DFT results

crystal, symmetry, system, theory, remark, result
monoclinic ZrO2, P21/c, "N on O's site next to Sr on Zr's site, charge +3, on the O site with 3 Zr at 2.05 to 2.16 Å", DFT-r2SCAN, -, Bader effective charge of an individual O atom at a distance of 1.6 Å from the defect center -0.75 e; Bader effective charge of an individual O atom at a distance of 1.7 Å from the defect center -0.73 e; Bader effective charge of an individual Zr atom at a distance of 2.7 Å from the defect center 2.58 e; average Bader charge of 3 O atoms 2.9 Å from the defect center -1.32 e; Bader effective charge of an individual O atom at a distance of 3.0 Å from the defect center -1.36 e; Bader effective charge of an individual O atom at a distance of 3.2 Å from the defect center -1.33 e
monoclinic HfO2, P21/c, "hydrogen-tantalum pair (H_i–Ta_Hf), net charge 0 e", DFT-r2SCAN, -, "mean net Bader charge of 2 oxygen atoms located 3.0 Å from the center of the defect (algebraically lower of 2 site types there) -1.31 e; net Bader charge of one oxygen atom located 3.0 Å from the center of the defect, for the higher-valued of 2 kinds of site there -1.28 e; Bader effective charge of an individual Hf atom at a distance of 3.1 Å from the defect center 2.65 e; Bader effective charge of an individual Hf atom at a distance of 3.5 Å from the defect center 2.65 e; Bader effective charge of an individual O atom at a distance of 3.5 Å from the defect center -1.35 e; Bader effective charge of an individual Hf atom at a distance of 3.6 Å from the defect center 2.65 e"
HfZrO4, Pc, "vacancy-lanthanum pair (V_O–La_Zr), +1 charge state, polar o-phase, Hf and Zr ordered on alternate (001) planes, O site with O–Zr = 2.04–2.16 Å (×2) and O–Hf = 2.13 Å (×1)", DFT-r2SCAN, -, Bader effective charge of an individual O atom at a distance of 2.4 Å from the defect center -1.31 e; Bader effective charge of an individual O atom at a distance of 2.5 Å from the defect center -1.36 e; Bader effective charge of an individual O atom at a distance of 2.6 Å from the defect center -1.33 e; Bader effective charge of an individual O atom at a distance of 2.7 Å from the defect center -1.30 e; average Bader charge of 2 O atoms 2.8 Å from the defect center -1.33 e; average Bader charge of 2 O atoms 3.0 Å from the defect center -1.33 e
cubic Y2O3, Ia-3, "Al on Y's site next to a vacancy of Y, charge -3, on the Y site with 6 O at 2.28 Å and the Y site with 6 O at 2.25 to 2.33 Å", DFT-r2SCAN, -, average Bader charge of 2 O atoms 1.6 Å from the defect center -1.54 e; Bader effective charge of an individual Y atom at a distance of 2.8 Å from the defect center 2.20 e; Bader effective charge of an individual O atom at a distance of 2.9 Å from the defect center -1.55 e; Bader effective charge of an individual Y atom at a distance of 3.0 Å from the defect center 2.20 e; Bader effective charge of an individual O atom at a distance of 3.0 Å from the defect center -1.43 e; Bader effective charge of an individual O atom at a distance of 3.2 Å from the defect center -1.42 e
alpha-quartz SiO2, P3221, "sodium-gallium pair (Na_i–Ga_Si), net charge 0 e", DFT-r2SCAN, -, Bader effective charge of an individual O atom at a distance of 3.3 Å from the defect center -1.64 e; Bader effective charge of an individual O atom at a distance of 3.4 Å from the defect center -1.64 e; average Bader charge of 2 O atoms 3.5 Å from the defect center -1.64 e; Bader effective charge of an individual Si atom at a distance of 3.5 Å from the defect center 3.25 e; Bader effective charge of an individual Si atom at a distance of 3.9 Å from the defect center 3.25 e; Bader effective charge of an individual Si atom at a distance of 4.1 Å from the defect center 3.26 e
"hydroxylated wurtzite ZnO(0001), with 5.6 bridging OH per nm²", -, "surface O atom (bonded to H and 2 Zn; 0.1 Å above the adsorbate-free surface's top heavy atom) beside the adsorbed product of the step OH* + AcOH → OAc* + H2O, coverage 0.92 per nm²", r2SCAN on r2SCAN+rVV10 geometries, the slab has an unscreened polarization field; the product may have lower forms, initial-state Bader charge of O (no core hole) -1.25 e; q_Bader(O) with the core hole (hole charge included) -0.85 e
bare hexagonal La2O3(0001), -, "surface O atom (bonded to 3 La, and to Ru of the adsorbate; 0.1 Å above the adsorbate-free surface's top heavy atom) beside intact adsorbed RuO4, coverage 0.83 per nm²", r2SCAN on r2SCAN+rVV10 geometries, -, initial-state Bader charge of O (no core hole) -1.26 e
beta-Ga2O3, C2/m, "In on Ga's site next to interstitial O, charge -2, on the O site with 3 Ga at 1.84 to 1.94 Å and the Ga site with 6 O at 1.94 to 2.07 Å", DFT-r2SCAN, -, Bader effective charge of an individual O atom at a distance of 3.7 Å from the defect center -1.29 e